Simulation summary

compound & case & theory & remark & result \\
\hline
amorphous Si3N4 with 4.3 NH2 and 4.3 NH per 100 Å² of surface & reaction N-H* + Ta(NMe2)5 → N-Ta(NMe2)4* + HNMe2 (Ta(NMe2)5 = pentakis(dimethylamido)tantalum), 1.16 nm² cell, gas at 10 Pa & transition-state theory on r2SCAN+rVV10 & this method missed its lab check on sticking probabilities; its edge-sharing tetrahedra may be unusually reactive; one patch of a glass that a learned potential made; the slab has a lower form & log10 of the net rate per site in s⁻¹ at 150 °C, ignoring competing reactions 1.2; log10 of the net rate per site in s⁻¹ at 250 °C, ignoring competing reactions 0.3; log10 of the net rate per site in s⁻¹ at 350 °C, ignoring competing reactions -0.3; log10 of the net rate per site in s⁻¹ at 450 °C, ignoring competing reactions -0.7 \\
methyl-functionalized amorphous SiO2 (model of SiOCH) with 2.8 Si-CH3/nm² and 1.4 OH/nm² & reaction O-H* + TiI4 → O-TiI3* + HI, 1.45 nm² cell, gas at 10 Pa & transition-state theory on ωB97M-V//r2SCAN+rVV10 & r2SCAN+rVV10 missed its lab check on sticking probabilities; one patch of a glass that a learned potential made; the slab may have a lower form & log10 of the net rate per site in s⁻¹ at 150 °C, ignoring competing reactions 0.6; log10 of the net rate per site in s⁻¹ at 250 °C, ignoring competing reactions 0.3; log10 of the net rate per site in s⁻¹ at 350 °C, ignoring competing reactions 0.0; log10 of the net rate per site in s⁻¹ at 450 °C, ignoring competing reactions -0.1 \\
clean tungsten (110) surface & reaction HfCl4 → HfCl3* + Cl* at a full inhibitor layer of dichlorodimethylsilane (bound by SiMe2Cl2 → SiC2H6* + 2 Cl*; 2.0 per nm²), less one molecule per cell,, 1.48 nm² cell, gas at 10 Pa & transition-state theory on optB88-vdW//r2SCAN+rVV10 & not checked against measurements; from a constrained structure, not a true saddle; the inhibitors move aside, over an unknown barrier; the product can fall back, so it assumes a further step that takes 1 s; with estimated vibrations & log10 of the net rate per site in s⁻¹ at 150 °C, ignoring competing reactions -2.7; log10 of the net rate per site in s⁻¹ at 250 °C, ignoring competing reactions -2.1; log10 of the net rate per site in s⁻¹ at 350 °C, ignoring competing reactions -1.6 \\
bare Ru(0001) & reaction Ru(tmm)(CO)3 → Ru(tmm)(CO)2* + CO* (Ru(tmm)(CO)3 = tricarbonyl(trimethylenemethane)ruthenium) at a full inhibitor layer of 1,2,4-triazole (bound by triazole → C2H3N3*; 3.8 per nm²), less one molecule per cell,, 1.57 nm² cell, gas at 10 Pa & transition-state theory on rev-vdW-DF2//r2SCAN+rVV10 & not checked against measurements; from a constrained structure, not a true saddle; the inhibitors move aside, over an unknown barrier; the top may be a constrained point on the way into the layer; with estimated vibrations & log10 of the net rate per site in s⁻¹ at 150 °C, ignoring competing reactions 4.0; log10 of the net rate per site in s⁻¹ at 250 °C, ignoring competing reactions 2.4; log10 of the net rate per site in s⁻¹ at 350 °C, ignoring competing reactions -0.2 \\
a-HfO2 with an OH site density of 6.7 sites/nm² & reaction SiMe3(OMe) → SiMe3* + OMe* (with further changes of bonds; SiMe3(OMe) = methoxytrimethylsilane), 1.19 nm² cell, gas at 10 Pa & transition-state theory on ωB97M-V//r2SCAN+rVV10 & r2SCAN+rVV10 missed its lab check on sticking probabilities; a lower path may exist; one patch of a glass that a learned potential made; other bonds change too; the product can fall back, so it assumes a further step that takes 1 s; with estimated vibrations & log10 of the net rate per site in s⁻¹ at 150 °C, ignoring competing reactions -5.3; log10 of the net rate per site in s⁻¹ at 250 °C, ignoring competing reactions -4.1; log10 of the net rate per site in s⁻¹ at 350 °C, ignoring competing reactions -4.8; log10 of the net rate per site in s⁻¹ at 450 °C, ignoring competing reactions -6.4 \\
a-Al2O3 with an OH site density of 7.2 sites/nm² & reaction [C6H5N]H* + Mo(NMe2)4 → [C6H5N]Mo(NMe2)3* + HNMe2 (Mo(NMe2)4 = tetrakis(dimethylamido)molybdenum) at a full inhibitor layer of aniline (bound by aniline + OH* → C6H6N* + H2O; 4.5 per nm²), 1.11 nm² cell, gas at 10 Pa & transition-state theory on HSE06-D3(BJ)//r2SCAN+rVV10 & not checked against measurements; from a constrained structure, not a true saddle; one patch of a glass that a learned potential made; the final products' energy is unknown; the slab has a lower form; with estimated vibrations & log10 of the net rate per site in s⁻¹ at 150 °C, ignoring competing reactions -75.3; log10 of the net rate per site in s⁻¹ at 250 °C, ignoring competing reactions -62.0; log10 of the net rate per site in s⁻¹ at 350 °C, ignoring competing reactions -52.9 \\